First-principles data

Ba2YS3 (space group P-3m1) by r2SCAN+rVV10 → visible light transmission (VLT) through a 10 nm film 95 %, spectral width of the hyperbolic regime 0.11 eV, average interband contribution to Im(ε) in the 800–2500 nm range 7.4